DFT results

PBEsol predicts that Nb2Pt7 (C2/m) (remark: doubtful: it relaxed to a cell whose proportions differ from the given one's by over 8%) has a mean atomic volume of 15.9 Å³/atom.
LDA gives CF$_4$ (C2/c, No. 15) a calculated band gap of 9.19 eV.